Task: estimate the r2SCAN result for Al at the Σ13 (510)[001] symmetric tilt grain boundary in fcc Cu (one solute atom per 0.98 nm²) (remark: not checked against measurements).
Answer: ΔE_seg,FS from substitutional bulk Cu, solute in as-cleaved position, negative if bound -0.07 eV